Computed values

The etch step (*Si)2(*SiH)SiH + H2(g) → (*Si)(*SiH)SiH2 + *SiH (H2 breaking the Si-Si back bond) on mono-H-terminated Si(100)-(2×1) (one H bonded to each dimer atom) (1.18 nm² cell) was studied in rev-vdW-DF2//r²SCAN+rVV10 (remark: r2SCAN+rVV10 missed its lab check on barriers), where its activation barrier (from the adsorbed state) equals 2.50 eV, its transition-state energy (relative to the separated reactants) equals 2.45 eV, its reverse barrier equals 1.86 eV and its overall barrier (largest rise from any state to a later one) equals 2.50 eV. Within ωB97M-V//r²SCAN+rVV10, the etch step (*O)3Si(OH) + HCl(g) + H2O(g) → (*O)3SiCl + H2O(g) + H2O(g) (HCl replacing OH, with H2O as the proton's relay) on amorphous SiO2 with an OH coverage of 4.1 nm⁻² (at a site where one Si atom starts bonded to O at 1.59, O at 1.61, O at 1.64, O at 1.65 Å, 1.45 nm² cell) (remark: r2SCAN+rVV10 missed its lab check on barriers; a higher saddle may lie on the way; one patch of a glass that a learned potential made; one site of one small amorphous model; the saddle covers only a later part of the step; the surface is metastable, as it has a lower form) is found to have an activation barrier (from the adsorbed state) of 1.09 eV, a transition-state energy (relative to the separated reactants) of 0.08 eV and an overall barrier (largest rise from any state to a later one, desorption included) of 1.45 eV.